Computed values

| crystal | symmetry | case | theory | lowest optical phonon frequency at Γ (imaginary shown as negative) [cm⁻¹] |
|---|---|---|---|---|
| Al4GaN2P3 | I-4m2, no. 119 | biaxially strained by +1.6% in the (001) plane, cell otherwise fixed | PBEsol | 91.82 |